Simulation summary

As3 Sr2 Zn2 (C2/m, No. 12), (001)-oriented surface, terminated by Sr over As, from the bulk band edges by r2SCAN -> electron affinity χ 2.7 eV
lanthanum orthoniobate (I4_1/a, No. 88), (001)-oriented surface, terminated by 2 O over LaNb, from the bulk band edges by r2SCAN -> electron affinity χ 2.7 eV
Cu1 Ga1 Ge1 Te4 (I-4, No. 82), (101)-oriented surface, terminated by Te over Cu, from the bulk band edges by r2SCAN+rVV10 -> electron affinity χ 4.9 eV
Ag2 N4 O8 Pd1 (P2_1/c, No. 14), (010)-oriented surface, terminated by Ag over O (out of NO2), O, NO (out of NO2), N, O and Pd, from the bulk band edges by HSE06 -> electron affinity χ 2.4 eV
O2 Sc2 Te1 (I4/mmm, No. 139), (103)-oriented surface, terminated by O over Sc2Te, from the bulk band edges by r2SCAN -> electron affinity χ 3.9 eV
CaSeO4 (Cmce), (010) surface, ending in O over CaSeO2, from the bulk band edges by r2SCAN -> electron affinity χ 3.7 eV
Ba2 Cr1 O5 (C2/m, No. 12), (100)-oriented surface, terminated by O over Cr, from the bulk band edges by r2SCAN -> electron affinity χ 4.4 eV
Cu4 Te4 Ti1 (I-42m, No. 121), (001)-oriented surface, terminated by Cu over 2 Te, from the bulk band edges by HSE06 -> electron affinity χ 3.0 eV
Fe2 In1 O4 (P2/c, No. 13), (20-1)-oriented surface, terminated by O over Fe, O, O, In, O, Fe and O, from the bulk band edges by HSE06 -> electron affinity χ 3.6 eV
MgZnSi2As4 (I-4), (110) surface, ending in As over ZnSi, from the bulk band edges by r2SCAN -> electron affinity χ 4.0 eV
ordered GeTe0.75Se0.25 (P2/c, No. 13), (001)-oriented surface, terminated by 2 Ge over Te3Se, from the bulk band edges by HSE06 -> electron affinity χ 3.7 eV
beta-nickelous hydroxide, (0001)-oriented surface, terminated by H over O, from the bulk band edges by HSE06 -> electron affinity χ -0.7 eV
FeRuO4 (P21/c), (11-1) surface, ending in O over FeRuO2, from the bulk band edges by HSE06 -> electron affinity χ 6.0 eV
Al1 In1 S5 Sr2 (Cmc2_1, No. 36), (010)-oriented surface, terminated by InS over S, from the bulk band edges by r2SCAN -> electron affinity χ 3.7 eV
In7GaO12 (C2/c), (110) surface, ending in In over 3 O, from the bulk band edges by r2SCAN -> electron affinity χ 5.0 eV
C26H20N4O18Tb2 (P-1, No. 2), (10-1)-oriented surface, terminated by H (out of CH) over 2 H (out of CH2O), O, half a plane of C2H2O2, CO (out of CH2O), C (out of CH) and C2H, from the bulk band edges by HSE06 (remark: 4f levels left out) -> electron affinity χ 3.0 eV
Sn4 Sr1 Te5 (Immm, No. 71), (011)-oriented surface, terminated by half a plane of Te over Sn, Te, Sn, Te and Sr, from the bulk band edges by r2SCAN+rVV10 -> electron affinity χ 4.0 eV
I1 In1 Te1 (P2_1/c, No. 14), (20-1)-oriented surface, terminated by I over Te and In, from the bulk band edges by r2SCAN+rVV10 -> electron affinity χ 4.4 eV
PbFCl-type zirconium oxide sulfide, (001)-oriented surface, terminated by S over Zr, from the bulk band edges by r2SCAN -> electron affinity χ 5.6 eV
delafossite copper scandium oxide (R-3m, No. 166), (01-15)-oriented surface, terminated by half a plane of ScO2 over Cu, from the bulk band edges by HSE06 -> electron affinity χ 2.4 eV
Ca2 O4 Pd1 (Pbam, No. 55), (110)-oriented surface, terminated by Ca over O and O, from the bulk band edges by HSE06 -> electron affinity χ 2.1 eV
Ba2YWO6 (C2/m), (010) surface, ending in O over 2 Ba, from the bulk band edges by r2SCAN+U -> electron affinity χ 0.9 eV
scheelite-type calcium molybdenum oxide (I4_1/a, No. 88), (112)-oriented surface, terminated by O over O, from the bulk band edges by r2SCAN -> electron affinity χ 4.0 eV
B12 Br1 Cs3 H12 (R-3m, No. 166), (01-12)-oriented surface, terminated by half a plane of Cs over 2 H, from the bulk band edges by HSE06 -> electron affinity χ 0.1 eV
GdVO4 (I41/a), (110) surface, ending in half a plane of O over half a plane of O and GdV, from the bulk band edges by HSE06 -> electron affinity χ 3.9 eV
Cu2 O5 S2 Sc2 Sr3 (I4/mmm, No. 139), (103)-oriented surface, terminated by ScO (out of CuScO2) over O, from the bulk band edges by HSE06 -> electron affinity χ 0.9 eV
Ca3 Ga1 Na3 P4 (P6_3mc, No. 186), (11-20)-oriented surface, terminated by Na (out of NaCaP) over CaP (out of NaCaP) and NaCaGaP2, from the bulk band edges by HSE06 -> electron affinity χ 1.2 eV
KSm(SO4)2·H2O (P2_1/c, No. 14), (100)-oriented surface, terminated by O (out of OH) over O (out of SO), S (out of SO), O, H (out of OH) and O, from the bulk band edges by HSE06 (remark: 4f levels left out) -> electron affinity χ 2.3 eV
Sr2MnSb2 (Pnma), (101) surface, ending in 2 Sr over 2 Mn, 2 Sr, Sb, 2 Sb, 2 Sr, 2 Sb, Sr2Sb2, SrSb2 and MnSb3, from the bulk band edges by r2SCAN+rVV10 -> electron affinity χ 2.0 eV
TeSe2 (C2), (201) surface, ending in half a plane of Te over Se, from the bulk band edges by r2SCAN+rVV10 -> electron affinity χ 4.3 eV
Cl1 O8 Si2 Y3 (Pnma, No. 62), (010)-oriented surface, terminated by half a plane of YCl over O, from the bulk band edges by r2SCAN -> electron affinity χ 1.1 eV
In2 Se5 (Cc, No. 9), (001)-oriented surface, terminated by Se over Se and In, from the bulk band edges by r2SCAN+rVV10 -> electron affinity χ 4.1 eV